Relaxed structures from a DFT study of a Si vacancy near the interface of pseudomorphic Si0.5Ge0.5 on Si(001)

They can include metastable forms and reference structures, such as a clean host or a free molecule. Learned potentials proposed many of the starting structures, and made any amorphous part.

A periodic cell (Ge60Si179, charge -2), relaxed in HSE06:
239
Lattice="12.174 0 0 0 12.174 0 0 0 33.1968" pbc="T T T"
Ge 7.905 0.597 0.696
Si 11.59 1.819 0.679
Si 3.043 3.021 0.737
Si 6.669 4.267 0.676
Ge 10.341 5.471 0.671
Ge 1.831 6.67 0.722
Si 5.46 7.968 0.693
Ge 9.112 9.162 0.707
Ge 0.625 10.311 0.706
Si 4.265 11.574 0.731
Ge 0.021 0.022 2.12
Si 3.65 1.207 2.12
Ge 7.244 2.454 2.117
Ge 10.995 3.628 2.108
Si 2.412 4.814 2.12
Ge 6.067 6.112 2.06
Ge 9.781 7.316 2.138
Si 1.226 8.497 2.133
Si 4.888 9.766 2.103
Si 8.474 10.962 2.134
Si 1.861 0.616 3.525
Si 5.439 1.789 3.53
Ge 9.123 3.043 3.533
Si 0.626 4.258 3.53
Ge 4.224 5.476 3.514
Ge 7.891 6.731 3.539
Si 11.633 7.877 3.526
Ge 3.053 9.153 3.522
Si 6.675 10.366 3.519
Ge 10.312 11.556 3.518
Si 0.025 6.066 4.898
Si 3.642 7.309 4.917
Si 7.275 8.568 4.907
Ge 10.989 9.698 4.916
Si 2.462 11.009 4.921
Si 6.074 12.171 4.915
Ge 9.715 1.21 5.005
Ge 1.218 2.427 4.959
Ge 4.857 3.616 4.96
Ge 8.488 4.873 4.98
Si 7.84 0.619 6.347
Ge 1.839 6.665 6.333
Ge 5.468 7.905 6.31
Ge 9.113 9.095 6.333
Si 4.261 11.599 6.297
Si 11.566 1.814 6.391
Si 3.03 3.056 6.385
Si 6.679 4.216 6.375
Ge 10.392 5.478 6.354
Ge 0.638 10.418 6.351
Si 7.25 2.411 7.744
Si 10.973 3.624 7.737
Ge 4.846 9.781 7.727
Ge 8.546 10.991 7.745
Si 12.171 0.037 7.801
Ge 3.652 1.216 7.77
Si 2.459 4.85 7.767
Ge 6.074 6.049 7.776
Si 9.721 7.283 7.761
Ge 1.204 8.53 7.768
Ge 9.112 3.029 9.108
Si 7.93 6.697 9.127
Si 1.806 0.615 9.175
Si 5.471 1.878 9.184
Ge 0.612 4.232 9.162
Si 4.237 5.44 9.18
Ge 11.52 7.897 9.201
Ge 3.043 9.138 9.224
Ge 6.699 10.368 9.179
Si 10.376 11.552 9.172
Ge 6.093 0.062 10.607
Ge 9.718 1.19 10.584
Si 1.257 2.413 10.575
Si 4.816 3.647 10.583
Ge 8.477 4.885 10.552
Si 0.048 6.069 10.578
Ge 3.671 7.249 10.637
Ge 7.313 8.486 10.58
Si 10.923 9.753 10.582
Si 2.407 11.005 10.563
Ge 10.368 5.495 11.948
Si 7.9 0.661 12.05
Ge 11.6 1.806 11.988
Si 2.988 3.108 11.98
Ge 6.604 4.354 12.023
Si 1.845 6.511 12.005
Si 5.548 7.796 12.018
Si 9.123 9.193 11.975
Ge 0.612 10.327 11.972
Ge 4.21 11.605 12.009
Ge 1.273 8.397 13.335
Ge 4.906 9.672 13.337
Si 3.623 1.315 13.354
Si 7.274 2.508 13.384
Ge 10.95 3.66 13.43
Ge 9.696 7.346 13.383
Si 8.543 11.004 13.367
Si 12.169 12.135 13.396
Si 2.655 4.88 13.502
Ge 5.745 6.035 13.654
Si 0.712 4.25 14.67
Si 7.833 6.694 14.709
Ge 1.865 0.528 14.757
Ge 5.357 2.153 14.797
Si 9.06 3.105 14.779
Ge 11.578 7.916 14.802
Ge 3.195 8.734 14.802
Ge 6.692 10.47 14.783
Si 10.354 11.56 14.76
Ge 9.711 1.244 16.143
Si 8.486 4.937 16.147
Si 6.019 0.183 16.161
Ge 1.237 2.445 16.167
Si 4.672 4.204 16.166
Ge 0.057 6.005 16.171
Si 3.881 6.706 16.158
Ge 7.31 8.525 16.172
Si 10.96 9.77 16.174
Ge 2.514 10.761 16.154
Si 7.864 0.638 17.543
Si 6.644 4.345 17.512
Si 10.329 5.458 17.527
Si 1.928 6.626 17.541
Si 5.463 7.834 17.542
Si 0.613 10.322 17.545
Si 4.29 11.568 17.542
Si 11.561 1.833 17.552
Si 3.079 3.115 17.552
Si 9.156 9.15 17.551
Si 3.66 1.238 18.876
Si 7.268 2.486 18.868
Si 10.936 3.652 18.913
Si 9.763 7.303 18.894
Si 1.254 8.481 18.871
Si 4.878 9.711 18.872
Si 8.509 10.974 18.892
Si 0.009 12.171 18.891
Si 2.409 4.848 18.98
Si 6.136 6.107 18.969
Si 1.831 0.626 20.247
Si 11.596 7.895 20.248
Si 3.051 9.136 20.248
Si 10.346 11.573 20.25
Si 5.476 1.834 20.255
Si 9.102 3.051 20.256
Si 0.575 4.253 20.303
Si 4.273 5.478 20.285
Si 7.958 6.71 20.301
Si 6.697 10.327 20.252
Si 9.729 1.221 21.615
Si 1.207 2.426 21.638
Si 4.872 3.65 21.638
Si 8.535 4.87 21.645
Si 12.168 6.089 21.648
Si 3.659 7.313 21.626
Si 7.322 8.531 21.642
Si 10.965 9.735 21.601
Si 2.438 10.965 21.607
Si 6.087 12.169 21.604
Si 7.91 0.601 22.977
Si 11.553 1.822 22.99
Si 3.04 3.043 22.989
Si 6.7 4.26 22.994
Si 10.351 5.478 23.011
Si 1.832 6.702 22.989
Si 5.485 7.917 22.988
Si 9.149 9.137 22.99
Si 0.61 10.354 22.971
Si 4.263 11.569 22.973
Si 3.653 1.216 24.344
Si 7.309 2.429 24.346
Si 2.437 4.872 24.349
Si 1.215 8.53 24.343
Si 4.872 9.745 24.342
Si 8.528 10.959 24.349
Si 12.168 12.17 24.346
Si 10.962 3.649 24.359
Si 6.088 6.088 24.351
Si 9.739 7.309 24.358
Si 1.824 0.611 25.703
Si 5.48 1.824 25.705
Si 9.132 3.038 25.713
Si 0.613 4.264 25.715
Si 4.262 5.477 25.71
Si 7.913 6.697 25.716
Si 11.568 7.919 25.713
Si 3.043 9.136 25.702
Si 6.697 10.347 25.705
Si 10.348 11.566 25.716
Si 9.742 1.217 27.08
Si 1.222 2.437 27.071
Si 4.873 3.649 27.069
Si 8.522 4.865 27.073
Si 0.001 6.091 27.075
Si 3.648 7.306 27.064
Si 7.301 8.522 27.072
Si 10.954 9.741 27.078
Si 2.434 10.96 27.064
Si 6.088 12.172 27.067
Si 7.909 0.607 28.433
Si 11.572 1.829 28.435
Si 3.048 3.045 28.432
Si 6.696 4.254 28.435
Si 10.347 5.477 28.435
Si 1.827 6.702 28.434
Si 5.472 7.908 28.426
Si 9.124 9.132 28.437
Si 0.612 10.354 28.429
Si 4.259 11.566 28.426
Si 0.013 0.004 29.796
Si 3.652 1.217 29.792
Si 7.299 2.427 29.801
Si 10.961 3.652 29.798
Si 2.441 4.874 29.793
Si 6.078 6.081 29.791
Si 9.728 7.301 29.794
Si 1.218 8.533 29.792
Si 4.865 9.735 29.78
Si 8.517 10.961 29.799
Si 11.559 7.919 31.141
Si 6.681 10.348 31.148
Si 10.355 11.573 31.145
Si 1.838 0.606 31.168
Si 5.465 1.827 31.164
Si 9.131 3.036 31.153
Si 0.622 4.255 31.154
Si 4.26 5.479 31.168
Si 7.896 6.694 31.155
Si 3.048 9.134 31.154
Si 9.767 1.221 32.518
Si 1.238 2.435 32.532
Si 4.844 3.647 32.537
Si 8.482 4.853 32.502
Si 0.005 6.091 32.484
Si 3.667 7.319 32.52
Si 7.274 8.522 32.511
Si 10.953 9.746 32.496
Si 2.472 10.958 32.528
Si 6.053 12.163 32.513

A periodic cell (Ge60Si179, charge -3, net moment 1 μB), relaxed in HSE06:
239
Lattice="12.174 0 0 0 12.174 0 0 0 33.1968" pbc="T T T"
Ge 7.905 0.597 0.696
Si 11.589 1.819 0.678
Si 3.042 3.021 0.738
Si 6.667 4.267 0.675
Ge 10.34 5.471 0.67
Ge 1.83 6.67 0.723
Si 5.459 7.969 0.693
Ge 9.111 9.163 0.707
Ge 0.624 10.311 0.705
Si 4.264 11.575 0.732
Ge 0.02 0.023 2.12
Si 3.648 1.207 2.121
Ge 7.242 2.453 2.117
Ge 10.993 3.628 2.107
Si 2.41 4.813 2.121
Ge 6.066 6.112 2.06
Ge 9.779 7.316 2.138
Si 1.224 8.497 2.134
Si 4.887 9.766 2.104
Si 8.472 10.962 2.135
Si 1.86 0.617 3.526
Si 5.437 1.789 3.53
Ge 9.12 3.044 3.532
Si 0.623 4.258 3.531
Ge 4.223 5.476 3.514
Ge 7.889 6.732 3.539
Si 11.632 7.877 3.526
Ge 3.051 9.154 3.522
Si 6.674 10.366 3.52
Ge 10.311 11.557 3.518
Si 0.023 6.065 4.897
Si 3.64 7.309 4.917
Si 7.274 8.569 4.908
Ge 10.988 9.698 4.916
Si 2.461 11.01 4.921
Si 6.073 12.171 4.915
Ge 9.713 1.211 5.005
Ge 1.215 2.428 4.959
Ge 4.854 3.616 4.96
Ge 8.486 4.873 4.98
Si 7.838 0.619 6.347
Ge 1.838 6.664 6.333
Ge 5.467 7.905 6.31
Ge 9.113 9.095 6.334
Si 4.261 11.599 6.297
Si 11.563 1.815 6.392
Si 3.028 3.057 6.385
Si 6.677 4.216 6.376
Ge 10.39 5.479 6.355
Ge 0.637 10.418 6.35
Si 7.248 2.41 7.744
Si 10.972 3.624 7.737
Ge 4.845 9.781 7.727
Ge 8.545 10.992 7.744
Si 12.168 0.036 7.801
Ge 3.651 1.217 7.769
Si 2.457 4.85 7.767
Ge 6.073 6.049 7.776
Si 9.719 7.283 7.763
Ge 1.203 8.53 7.768
Ge 9.11 3.029 9.107
Si 7.928 6.697 9.127
Si 1.804 0.615 9.175
Si 5.469 1.878 9.184
Ge 0.61 4.233 9.162
Si 4.236 5.441 9.179
Ge 11.519 7.897 9.201
Ge 3.041 9.139 9.224
Ge 6.699 10.369 9.178
Si 10.375 11.552 9.172
Ge 6.092 0.062 10.607
Ge 9.716 1.19 10.584
Si 1.255 2.413 10.574
Si 4.814 3.647 10.583
Ge 8.476 4.884 10.552
Si 0.048 6.069 10.579
Ge 3.67 7.25 10.637
Ge 7.312 8.487 10.58
Si 10.923 9.753 10.582
Si 2.407 11.006 10.562
Ge 10.367 5.495 11.948
Si 7.899 0.662 12.05
Ge 11.6 1.806 11.988
Si 2.987 3.106 11.978
Ge 6.602 4.355 12.023
Si 1.845 6.511 12.006
Si 5.548 7.799 12.017
Si 9.123 9.193 11.975
Ge 0.612 10.327 11.972
Ge 4.209 11.606 12.009
Ge 1.273 8.397 13.336
Ge 4.904 9.673 13.337
Si 3.623 1.315 13.354
Si 7.274 2.508 13.384
Ge 10.949 3.659 13.43
Ge 9.696 7.346 13.383
Si 8.543 11.004 13.366
Si 12.169 12.135 13.396
Si 2.654 4.876 13.5
Ge 5.744 6.038 13.653
Si 0.712 4.249 14.669
Si 7.832 6.694 14.709
Ge 1.865 0.528 14.757
Ge 5.358 2.152 14.798
Si 9.06 3.104 14.779
Ge 11.578 7.916 14.801
Ge 3.194 8.736 14.804
Ge 6.692 10.47 14.782
Si 10.354 11.559 14.759
Ge 9.711 1.243 16.143
Si 8.486 4.936 16.146
Si 6.02 0.182 16.162
Ge 1.237 2.445 16.167
Si 4.673 4.2 16.169
Ge 0.059 6.005 16.17
Si 3.885 6.71 16.162
Ge 7.312 8.525 16.172
Si 10.961 9.771 16.174
Ge 2.515 10.762 16.155
Si 7.865 0.637 17.543
Si 6.646 4.344 17.512
Si 10.33 5.458 17.526
Si 1.929 6.627 17.541
Si 5.466 7.836 17.544
Si 0.613 10.322 17.546
Si 4.291 11.568 17.542
Si 11.562 1.833 17.552
Si 3.079 3.113 17.553
Si 9.159 9.15 17.551
Si 3.661 1.238 18.877
Si 7.27 2.486 18.868
Si 10.937 3.651 18.913
Si 9.765 7.302 18.893
Si 1.255 8.481 18.871
Si 4.879 9.712 18.873
Si 8.511 10.973 18.892
Si 0.01 12.17 18.891
Si 2.411 4.848 18.979
Si 6.138 6.106 18.969
Si 1.833 0.626 20.247
Si 11.597 7.895 20.248
Si 3.052 9.136 20.248
Si 10.348 11.572 20.25
Si 5.478 1.834 20.255
Si 9.104 3.051 20.256
Si 0.577 4.252 20.303
Si 4.275 5.478 20.284
Si 7.96 6.71 20.3
Si 6.699 10.327 20.252
Si 9.731 1.221 21.615
Si 1.209 2.425 21.638
Si 4.874 3.65 21.637
Si 8.537 4.869 21.644
Si 12.17 6.088 21.647
Si 3.66 7.313 21.626
Si 7.324 8.53 21.642
Si 10.967 9.735 21.601
Si 2.44 10.965 21.607
Si 6.089 12.169 21.604
Si 7.912 0.601 22.977
Si 11.555 1.821 22.99
Si 3.042 3.043 22.989
Si 6.702 4.26 22.994
Si 10.353 5.478 23.01
Si 1.834 6.701 22.989
Si 5.487 7.917 22.988
Si 9.151 9.137 22.99
Si 0.612 10.354 22.97
Si 4.265 11.569 22.973
Si 3.654 1.216 24.343
Si 7.31 2.428 24.346
Si 2.438 4.871 24.349
Si 1.217 8.529 24.342
Si 4.873 9.744 24.342
Si 8.529 10.959 24.349
Si 12.17 12.169 24.346
Si 10.963 3.648 24.359
Si 6.09 6.088 24.351
Si 9.741 7.308 24.358
Si 1.826 0.611 25.703
Si 5.481 1.824 25.705
Si 9.133 3.038 25.713
Si 0.615 4.264 25.715
Si 4.263 5.477 25.71
Si 7.914 6.696 25.715
Si 11.569 7.919 25.713
Si 3.045 9.136 25.702
Si 6.699 10.347 25.706
Si 10.349 11.566 25.716
Si 9.743 1.216 27.079
Si 1.223 2.437 27.071
Si 4.874 3.649 27.069
Si 8.522 4.865 27.073
Si 0.002 6.091 27.074
Si 3.648 7.306 27.064
Si 7.302 8.522 27.073
Si 10.955 9.741 27.078
Si 2.435 10.96 27.064
Si 6.088 12.172 27.067
Si 7.91 0.607 28.432
Si 11.572 1.829 28.434
Si 3.049 3.045 28.432
Si 6.697 4.254 28.435
Si 10.348 5.477 28.433
Si 1.828 6.702 28.434
Si 5.473 7.908 28.426
Si 9.125 9.132 28.437
Si 0.613 10.355 28.429
Si 4.26 11.566 28.427
Si 0.012 0.005 29.796
Si 3.651 1.217 29.792
Si 7.298 2.426 29.8
Si 10.96 3.651 29.797
Si 2.44 4.874 29.793
Si 6.078 6.08 29.791
Si 9.728 7.301 29.794
Si 1.218 8.533 29.792
Si 4.865 9.735 29.781
Si 8.517 10.96 29.798
Si 11.559 7.919 31.141
Si 6.681 10.348 31.148
Si 10.355 11.574 31.145
Si 1.838 0.607 31.169
Si 5.465 1.827 31.164
Si 9.13 3.036 31.153
Si 0.62 4.255 31.154
Si 4.259 5.479 31.169
Si 7.896 6.695 31.155
Si 3.048 9.135 31.155
Si 9.767 1.221 32.517
Si 1.236 2.436 32.531
Si 4.843 3.645 32.537
Si 8.48 4.852 32.501
Si 0.004 6.091 32.484
Si 3.666 7.319 32.521
Si 7.273 8.522 32.51
Si 10.953 9.746 32.494
Si 2.472 10.959 32.528
Si 6.052 12.162 32.513
